According to HSE06, CaLaCuSe3 (space group P21/m) has an average bond length from La to its 6 closest atoms of 2.989 Å. At the r2SCAN level, La2Y2PTeSe2 (space group P2/m) (2 + 2 superlattice) shows an average bond length from La to its 6 closest atoms of 3.085 Å and an average bond length from Y to its 6 closest atoms of 2.952 Å.